Simulation summary

ordered Zn0.2Cd0.8S0.2Se0.8 in Imm2, applied [100]–[010] shear of +3%; HSE06; lowest optical phonon at the zone centre (negative if imaginary) 36.85 cm⁻¹
Al2In3NSb4 in R3m; PBEsol; lowest optical phonon at the zone centre (negative if imaginary) 24.46 cm⁻¹
AgO6Sb3 in P2/m; PBEsol; lowest optical phonon at the zone centre (negative if imaginary) -215.1 cm⁻¹
Al4CuNiRh6 in I4/mmm, under biaxial strain of -2.25% in the (100) plane, other dimensions fixed; PBEsol; lowest optical phonon at the zone centre (negative if imaginary) 72.22 cm⁻¹
ScSi2Y in Amm2; HSE06; lowest optical phonon at the zone centre (negative if imaginary) 175.6 cm⁻¹
ordered Zn0.25Hg0.75Te in Amm2; Stillinger-Weber (force field); lowest optical phonon at the zone centre (negative if imaginary) 39.62 cm⁻¹
Br2ClCs4F4I in Amm2; r2SCAN; lowest optical phonon at the zone centre (negative if imaginary) 28.94 cm⁻¹; mean electronic relative permittivity 2.710; long-wavelength refractive index (mean over directions) 1.646
Ga4BP4Sb in R3m, at 6 GPa; PBEsol; lowest optical phonon at the zone centre (negative if imaginary) 33.42 cm⁻¹
ordered PbS0.5Te0.5 in I-42d; PET-OMAD-S (machine-learned potential); lowest optical phonon at the zone centre (negative if imaginary) -32.27 cm⁻¹
CoCr2 in Fd-3m, (111) in-plane biaxial strain of -1.5%; PET-MAD-S 1.6 (machine-learned potential); lowest optical phonon at the zone centre (negative if imaginary) 134.7 cm⁻¹
V2Os in P-3m1, on the lattice of Nb2Os; SevenNet-l3i5 (machine-learned potential); lowest optical phonon at the zone centre (negative if imaginary) -131.1 cm⁻¹
AgPd2Sn in Fm-3m; MACE-MPA-0 (machine-learned potential); lowest optical phonon at the zone centre (negative if imaginary) 102.3 cm⁻¹